1. InAgAt$_{4}$ (I$\bar{4}$, #82): DFT-HSE06 formation energy per atom -0.42 eV per atom
2. cesium zirconium iodide (Cs$_{2}$ZrI$_{6}$) (Fm$\bar{3}$m, #225): r2SCAN+rVV10 energy required to release solid I 1.42 eV per atom, relative mass loss Δm/m$_{0}$ for the first I removal step 11.3 %
3. ordered CoSb$_{1.5}$As$_{1.5}$ (R$\bar{3}$, #148): DFT-PBE density ρ 7.13 g/cm3, energy above the convex hull of competing phases 32 meV atom⁻¹, cohesive energy (E$_{coh}$) 3.59 eV per atom, N(E$_{F}$) 0.00 per eV per atom
4. Co$_{2}$Cs$_{5}$F$_{12}$ (P4/m, #83): r2SCAN+U density ρ 4.42 g/cm3
5. nitratine (NaNO3) (R-3c): DFT-HSE06 theoretical band gap E$_{g}$ 5.17 eV
6. Pu3Ru (Pnma): DFT-PBE average volume per atom 24.9 Å³/atom
7. CeCd2F8 (I-42m): DFT-r2SCAN total magnetic moment per atom 0.00 μ_B/atom
8. cadmium selenite (CdSeO$_{3}$) (P2$_{1}$/c, #14): DFT-r2SCAN total magnetic moment per atom 0.00 μ_B/atom
9. ZrMgLi$_{2}$O$_{4}$ (I$\bar{4}$m2, #119): G₀W₀@r2SCAN, before the exciton theoretical G₀W₀ quasiparticle gap (excitonic effects neglected) 5.64 eV
10. Cd$_{2}$Mn$_{2}$KP$_{3}$ (R3m, #160): r2SCAN+rVV10 average volume per atom 22.1 Å³/atom
11. RbLuF4 (Cmcm): DFT-HSE06 theoretical smallest direct gap 8.08 eV, density ρ 4.60 g/cm3
12. Th$_{2}$ONTe$_{2}$ (Immm, #71): optB86b-vdW total magnetic moment per atom 0.00 μ_B/atom
13. AlPtLu (P$\bar{6}$2m, #189): DFT-PBE average volume per atom 19.1 Å³/atom
14. MgTiO$_{4}$H$_{2}$ (P2$_{1}$/c, #14): r2SCAN+D3 total magnetic moment per atom 0.00 μ_B/atom
15. BeCuTl$_{2}$Cl$_{6}$ (P2$_{1}$/m, #11): r2SCAN+rVV10 largest local moment 0.57 μB, saturation magnetic polarisation J$_{s}$ 0.00 T, magnetic energy difference ΔE = E$_{other}$ − E$_{FM}$ (lowest-energy other order) -10 meV per magnetic atom
16. CaSrLi$_{2}$N$_{2}$ (P$\bar{4}$m2, #115): AFQMC on cohesion (against r2SCAN) cohesive energy correction ΔE$_{coh}$ from AFQMC -0.08 eV per atom
17. MgH$_{5}$B (P6$_{1}$, #169): DFT-r2SCAN average volume per atom 12.5 Å³/atom
18. MgCd(SeO3)2 (P21/c): DFT-r2SCAN formation energy per atom -1.44 eV per atom
19. BiAcLaI$_{5}$ (C2/m, #12): r2SCAN+rVV10 total magnetic moment per atom 0.00 μ_B/atom
20. PuCe$_{3}$O$_{8}$ (Cmmm, #65): DFT-r2SCAN total magnetic moment per atom 0.33 μ_B/atom
21. VTaP (Pnma, #62): DFT-r2SCAN total magnetic moment per atom 0.00 μ_B/atom
22. Fe$_{4}$NaS$_{4}$ (Cmmm, #65): DFT (LDA) total magnetic moment per atom 0.00 μ_B/atom
23. Ni$_{4}$Hf$_{3}$Tb (Pmm2, #25): DFT-r2SCAN density ρ 11.48 g/cm3, energy above the convex hull of competing phases 40 meV atom⁻¹, N(E$_{F}$) 0.74 per eV per atom
24. CrOF (Pmmn, #59): r2SCAN+rVV10 total magnetic moment per atom 0.00 μ_B/atom
25. GeNb$_{2}$O$_{7}$ (C2, #5): DFT-r2SCAN total magnetic moment per atom 0.00 μ_B/atom
26. epsilon-SnAg$_{3}$: DFT-r2SCAN density ρ 9.76 g/cm3, cohesive energy (E$_{coh}$) 2.95 eV per atom, N(E$_{F}$) 0.261 per eV per atom [measured: density = 9.83 g/cm³ (aged filings)]
27. VSrF$_{4}$ (Cmc2$_{1}$, #36): r2SCAN+U formation energy per atom -3.59 eV per atom
28. Co$_{5}$Zr$_{3}$B$_{2}$ (P4/mbm, #127): DFT-r2SCAN (remark: the magnetic order is undecided) total magnetic moment per atom 0.31 μ_B/atom
29. hafnium oxide (HfO$_{2}$) (P2$_{1}$2$_{1}$2, #18): DFT-r2SCAN formation energy per atom -3.72 eV per atom [measured: HfO2 (monoclinic, P21/c): formation enthalpy = -1144.7 kJ/mol (298 K)]
30. RhFeMnCl$_{6}$ (P2$_{1}$2$_{1}$2, #18): r2SCAN+rVV10 average volume per atom 20.6 Å³/atom
31. Ta$_{2}$CdS$_{4}$ (P3m1, #156): r2SCAN+rVV10 density ρ 7.12 g/cm3, energy above the convex hull of competing phases 77 meV atom⁻¹, cohesive energy (E$_{coh}$) 5.37 eV per atom, N(E$_{F}$) 0.51 per eV per atom
32. Li2MgCl4 (Imma): DFT-HSE06 theoretical smallest direct gap 6.87 eV